First-principles data

When a Zn atom (bonded to 4 O; 3.46 Å from the defect) at an O vacancy holding one H (charge -1; as H on metal; the missing O was bonded to 2 In and 1 Ga; nearest metals In at 2.0 Å, Ga at 2.2 Å, In at 2.3 Å, In at 3.4 Å and Ga at 3.6 Å) in non-crystalline In–Ga–Zn oxide with [In]:[Ga]:[Zn] = 3:1:1 is calculated with LAK on r2SCAN geometries (remark: such values missed their lab check; a learned potential made the glass; metals trap two of the electrons, and in HSE06 such forms are almost never as stable as charge +1), the nuclear quadrupole coupling constant C_Q of ⁶⁷Zn is 39.8 MHz.
When a Zn atom (bonded to 4 O; to 5 O without the defect; 2.52 Å from the defect) at an O vacancy (charge 0; the missing O was bonded to 2 Ga and 2 Zn; nearest metals Ga at 1.6 Å, Ga at 1.8 Å, Zn at 2.5 Å, Zn at 2.6 Å and Zn at 2.8 Å) in non-crystalline Ga-Zn oxide of metal composition Ga:Zn = 2:1 is calculated with r2SCAN (remark: such values missed their lab check; a learned potential made the glass; the sign means little, as η is near 1), the nuclear quadrupole coupling constant C_Q of ⁶⁷Zn is 26.9 MHz and the quadrupolar asymmetry is 0.99.